Simulation summary

Task: estimate the r2SCAN result for HgIn2GeAs4 (space group Pmn2_1).
Answer: ΔHf -0.2 eV atom⁻¹

Q: What does r2SCAN give for CdAl3Sb5 (space group P2_1)?
A: The ΔHf is -0.2 eV atom⁻¹.